First-principles data

At the one-shot HSE06 on r2SCAN+rVV10 orbitals and geometries level, a free-standing (101) film of 6 cation layers cut from tetragonal (P42/nmc) Hf0.5Zr0.5O2 (indexed on a 3.6 × 3.6 × 5.2 Å cell, Hf and Zr in alternate planes, bare, doped with 1 Y for Hf and 1 interstitial H per 45 Å² cell, dopants in the outermost cation layer) (remark: the same calculation in r2SCAN+rVV10 missed its lab check; the doped film is only metastable with the dopants in the middle) shows an E_seg(Y) relative to the slab's central layers (negative means segregation is preferred) of -2.250 eV per Y.